Calculated properties

wurtzite gallium nitride (P63mc, #186), complex formed by an As-on-N substitution and a Fe-on-Ga substitution, charge -1, spin 2, about C1 symmetry by r2SCAN on HSE06 geometries => net spin on all the As atoms 0.07 electrons, net spin on all the Fe atoms 3.41 electrons, net spin on all the Ga atoms 0.12 electrons, net spin on all the N atoms 0.40 electrons